DFT results

hexagonal LiPd (10-13) surface (#187)
functional: r²SCAN
surface energy: 1.23 J/m2

cubic MgTe (110) surface (#225)
functional: r²SCAN+rVV10
surface energy: 0.55 J/m2

orthorhombic Cd2SiAs4 (101) surface (#62)
functional: r²SCAN
surface energy: 0.49 J/m2

Ba3Si4P6 (P21/m), (010) surface
functional: r²SCAN
surface energy: 0.78 J/m2

triclinic Ca16HfGe15O48 (211) surface (#2)
functional: r²SCAN
surface energy: 1.35 J/m2

Zr2Au3Al4 (Cmce), (110) surface
functional: r²SCAN
surface energy: 1.62 J/m2

monoclinic Na4HgO3 (010) surface (#15)
functional: r²SCAN
surface energy: 0.37 J/m2

monoclinic Zr5N2 (310) surface (#15)
functional: GGA-PBEsol
surface energy: 2.09 J/m2

cubic MgNbFe4 (331) surface (#216)
functional: r²SCAN
surface energy: 2.36 J/m2

rhombohedral Mg3MnNi8 (01-12) surface (#160)
functional: r²SCAN
surface energy: 1.89 J/m2

rhombohedral KHoO2 (0001) surface (#166)
functional: r²SCAN
surface energy: 0.79 J/m2

tetragonal Ta3Ge2 (201) surface (#127)
functional: r²SCAN
surface energy: 1.76 J/m2